First-principles data

[PET-OMAD-S+D3(BJ) (machine-learned potential)] 4H-GaSe, -2.4% uniaxial strain parallel to [1-100]: energy relative to the unstrained structure = 3.708 meV/atom, uniaxial tensile stress (negative in compression) = -2.191 GPa
[DFT-PBEsol] rhombohedral Sb4Te3 (space group R-3m, no. 166), +3.6% [11-20]/[0001] shear strain: energy relative to the unstrained structure = 5.410 meV/atom, shear component of the stress tensor = 1.559 GPa
[N12] Hg4SSeTe2 (space group I-4), +1.6% biaxial strain in the (100) plane: energy relative to the unstrained structure = 1.807 meV/atom, average in-plane normal stress (+ tensile, − compressive) = 0.604 GPa
[PET-MAD-S 1.6 (machine-learned potential)] trigonal ZnO (space group P3m1, no. 156), [11-20] axis strained by +2.4%, remaining dimensions unchanged: energy relative to the unstrained structure = 4.585 meV/atom, uniaxial tensile stress (negative in compression) = 5.044 GPa
[DFT (r2SCAN)] monoclinic Pb2ZrSnO6 (space group Pm, no. 6), (001) in-plane biaxial strain of +0.75%: energy relative to the unstrained structure = 1.038 meV/atom, average in-plane normal stress (+ tensile, − compressive) = 1.808 GPa
[SevenNet-l3i5 (machine-learned potential)] IrCu4Ag (space group P3m1), +2% uniaxial strain along [11-20]: energy relative to the unstrained structure = 2.157 meV/atom, uniaxial tensile stress (negative in compression) = 2.444 GPa
[rMS-RPBEl] rhombohedral Zr2IrRu3 (space group R-3m, no. 166), (0001) in-plane biaxial strain of +1.5%: energy relative to the unstrained structure = 8.651 meV/atom, average in-plane normal stress (+ tensile, − compressive) = 5.620 GPa
[DFT-PBEsol] tetragonal Ag2ZnSiS4 (space group I-4, no. 82), -4.5% biaxial strain parallel to (001), zero out-of-plane strain: energy relative to the unstrained structure = 47.86 meV/atom, average in-plane normal stress (+ tensile, − compressive) = -9.262 GPa
[DFT-PBEsol] trigonal Hg3Zn5S5Se3 (space group P3m1, no. 156), (0001) in-plane biaxial strain of +1%: energy relative to the unstrained structure = 1.304 meV/atom, average in-plane normal stress (+ tensile, − compressive) = 1.033 GPa
[DFT (r2SCAN)] hexagonal NbMoIr6 (space group P-6m2, no. 187), +1.6% uniaxial strain parallel to [1-100]: energy relative to the unstrained structure = 5.943 meV/atom, uniaxial tensile stress (negative in compression) = 8.109 GPa
[MACE-MPA-0 (machine-learned potential)] W2B (space group I4/mcm), -0.75% uniaxial strain along [001]: energy relative to the unstrained structure = 0.729 meV/atom, uniaxial tensile stress (negative in compression) = -2.542 GPa
[PET-OMAD-S (machine-learned potential)] Na3Ag3As2 (space group R-3m), +1.2% uniaxial strain along [1-100]: energy relative to the unstrained structure = 0.345 meV/atom, uniaxial tensile stress (negative in compression) = 0.402 GPa
[PET-OMat-S (machine-learned potential)] rhombohedral Fe3Cu4 (space group R3, no. 146), (10-10) in-plane biaxial strain of +1.5%: energy relative to the unstrained structure = 3.735 meV/atom, average in-plane normal stress (+ tensile, − compressive) = 3.356 GPa
[SevenNet-l3i5 (machine-learned potential)] tetragonal BeMn3Te4 (space group P-4m2, no. 115), +1.5% uniaxial strain parallel to [110]: energy relative to the unstrained structure = 0.576 meV/atom, uniaxial tensile stress (negative in compression) = 0.414 GPa
[PET-MAD-S 1.6+D3(BJ) (machine-learned potential)] tetragonal BaLa2Nb2O9 (space group I4/mmm, no. 139), +0.5% uniaxial strain parallel to [100]: energy relative to the unstrained structure = 0.246 meV/atom, uniaxial tensile stress (negative in compression) = 1.149 GPa
[MEAM (force field)] trigonal CoMn (space group P3m1, no. 156), +2.4% biaxial strain parallel to (10-10), zero out-of-plane strain: energy relative to the unstrained structure = 14.57 meV/atom, average in-plane normal stress (+ tensile, − compressive) = 7.870 GPa
[BEEF-vdW] monoclinic ordered Sn0.45Ge0.15Si0.4 (space group C2, no. 5), +1% uniaxial strain parallel to [001]: energy relative to the unstrained structure = 0.538 meV/atom, uniaxial tensile stress (negative in compression) = 0.650 GPa
[DFT-PBEsol] tetragonal Zr5NiZn4 (space group P4/mmm, no. 123), (001) in-plane biaxial strain of +1.6%: energy relative to the unstrained structure = 2.384 meV/atom, average in-plane normal stress (+ tensile, − compressive) = 1.468 GPa
[PET-OMAD-S (machine-learned potential)] triclinic ZnCd4S4Se (space group P1, no. 1), [010] axis strained by -1.5%, remaining dimensions unchanged: energy relative to the unstrained structure = 1.592 meV/atom, uniaxial tensile stress (negative in compression) = -1.398 GPa
[PET-OMat-S (machine-learned potential)] hexagonal Ru9Al (space group P-6m2, no. 187), (11-20) in-plane biaxial strain of -0.5%: energy relative to the unstrained structure = 1.237 meV/atom, average in-plane normal stress (+ tensile, − compressive) = -2.891 GPa
[rigid-ion Morse (force field)] monoclinic Ba3SrMg2Si4O14 (space group Cm, no. 8), [010] axis strained by +3%, remaining dimensions unchanged: energy relative to the unstrained structure = 5.375 meV/atom, uniaxial tensile stress (negative in compression) = 3.660 GPa
[WC] alpha-AgGaO2, +0.8% uniaxial strain parallel to [0001]: energy relative to the unstrained structure = 0.939 meV/atom, uniaxial tensile stress (negative in compression) = 3.054 GPa
[PET-OMat-S (machine-learned potential)] ThSi2-type YSi2 (space group I41/amd), +3.6% biaxial strain in the (001) plane: energy relative to the unstrained structure = 4.896 meV/atom, average in-plane normal stress (+ tensile, − compressive) = 0.497 GPa
[DFT-PBEsol] B2AsBi (space group R3m), +1% uniaxial strain along [11-20]: energy relative to the unstrained structure = 1.052 meV/atom, uniaxial tensile stress (negative in compression) = 1.974 GPa
[PET-OMat-S (machine-learned potential)] tetragonal TaRhCo2 (space group P4/mmm, no. 123), (100) in-plane biaxial strain of -3%: energy relative to the unstrained structure = 27.91 meV/atom, average in-plane normal stress (+ tensile, − compressive) = -11.65 GPa
[PET-MAD-S 1.6 (machine-learned potential)] Cu2HgPbSe2Te2 (space group C2), -3% uniaxial strain along [001], other dimensions held: energy relative to the unstrained structure = 4.815 meV/atom, uniaxial tensile stress (negative in compression) = -1.851 GPa
[EAM (force field)] orthorhombic FeCoPtNi (space group Pmmm, no. 47), +1.5% uniaxial strain parallel to [010]: energy relative to the unstrained structure = 0.602 meV/atom, uniaxial tensile stress (negative in compression) = 1.131 GPa
[DFT (r2SCAN)] HfTiSi4 (space group F222), +2.4% biaxial strain in the (001) plane, other dimensions held (remark: doubtful): energy relative to the unstrained structure = 16.70 meV/atom
[DFT-PBEsol] cubic ZrCo5 (space group F-43m, no. 216), -1.2% uniaxial strain parallel to [111]: energy relative to the unstrained structure = 1.342 meV/atom, uniaxial tensile stress (negative in compression) = -2.897 GPa
[SevenNet-0 (machine-learned potential)] orthorhombic SrAuSn2 (space group Cmcm, no. 63), [100] axis strained by +2%, remaining dimensions unchanged: energy relative to the unstrained structure = 1.468 meV/atom, uniaxial tensile stress (negative in compression) = 0.800 GPa
[PET-OMat-S (machine-learned potential)] tetragonal Ru8Si (space group I4/mmm, no. 139), +2.4% uniaxial strain parallel to [110]: energy relative to the unstrained structure = 6.252 meV/atom, uniaxial tensile stress (negative in compression) = 6.168 GPa
[MACE-MPA-0 (machine-learned potential)] CsHgNO3Cl2 (space group P63/mmc), +1% biaxial strain in the (10-10) plane: energy relative to the unstrained structure = -2.152 meV/atom, average in-plane normal stress (+ tensile, − compressive) = 0.265 GPa